Simulation summary

formula & case & method & remark & result \\
\hline
TiN (100), bare & reaction [C6H5N]H* + ZnEt2 → [C6H5N]ZnEt* + C2H6 (ZnEt2 = diethylzinc) at a full inhibitor layer of aniline (bound by aniline → C6H6N* + ½ H2; 4.5 per nm²), less one molecule per cell,, 1.78 nm² cell, gas at 10 Pa & transition-state theory on r2SCAN+rVV10 & not checked against measurements; its electronic state is in doubt; with estimated vibrations & activation energy of the reaction from the adsorbed state, from the local Arrhenius slope at 250 °C 1.60 eV; log10(A / s⁻¹) for the reaction from the adsorbed state at 250 °C 13.3; log10 of the forward rate constant from the adsorbed state (s⁻¹) at 250 °C -2.1; log10(k_−1/s⁻¹) for the reverse step at 250 °C -9.7; Arrhenius desorption energy E_des of the gaseous product, T = 250 °C 0.21 eV; log10 of the pre-exponential factor for product desorption in s⁻¹ at 250 °C 13.3 \\
clean (110) facet of W & reaction WCl5 → WCl4* + Cl* at a full inhibitor layer of aniline (bound by aniline → C6H6N* + ½ H2; 2.7 per nm²), less one molecule per cell,, 1.48 nm² cell, gas at 10 Pa & transition-state theory on rev-vdW-DF2//r2SCAN+rVV10 & not checked against measurements; an upper limit; with estimated vibrations & log10 of the reactive uptake coefficient at 400 °C 0.0 \\
amorphous HfO2 with 6.7 OH per nm² & reaction [C4H9S]* + LaCp3 → C5H5* + [C4H9S]La(C5H5)2* (LaCp3 = tris(cyclopentadienyl)lanthanum) at a full inhibitor layer of butanethiol (bound by BuSH + OH* → C4H9S* + H2O; 3.3 per nm²), 1.19 nm² cell & optB88-vdW//r2SCAN+rVV10 & not checked against measurements; in the adsorbed product the ligand only bridges to the surface; one patch of a glass that a learned potential made & reaction energy before product desorption, relative to the separated reactants -0.73 eV \\
bare Ru(0001) & reaction Co(CO)3(NO) → Co(CO)3(NO)* (between the inhibitors) at a full inhibitor layer of (dimethylamino)trimethylsilane (bound by SiMe3(NMe2) → SiC5H14N* + ½ H2; 1.9 per nm²), 1.57 nm² cell & optB88-vdW//r2SCAN+rVV10 & not checked against measurements; the inhibitors move aside, over an unknown barrier & reaction energy before product desorption, relative to the separated reactants -3.09 eV \\
α-cristobalite SiO₂(101) surface with 4.9 OCH₃ groups per nm² & reaction OMe* + HfCl4 → Cl* + HfCl3(OMe), 1.63 nm² cell & optB88-vdW//r2SCAN+rVV10 & not checked against measurements & reaction energy before product desorption, relative to the separated reactants 0.02 eV; energy of the separated products relative to the separated reactants 0.37 eV; E_des of the gaseous product 0.35 eV \\
bare Cu(111) & reaction Hf(OiPr)4 → C12H27HfO4* + H* (by C-H scission; Hf(OiPr)4 = tetraisopropoxohafnium) at a full inhibitor layer of acetic acid (bound by AcOH → C2H3O2* + ½ H2; 6.7 per nm²), 1.48 nm² cell, gas at 10 Pa & transition-state theory on r2SCAN+rVV10 & not checked against measurements; a product has no bond to the surface, and might desorb; assumes that the H is carried off; the inhibitors move aside, over an unknown barrier; with estimated vibrations & log10 of the net turnover frequency in s⁻¹ at 150 °C, neglecting competing reactions -24.8; log10 of the net turnover frequency in s⁻¹ at 250 °C, neglecting competing reactions -20.7; log10 of the net turnover frequency in s⁻¹ at 350 °C, neglecting competing reactions -17.9 \\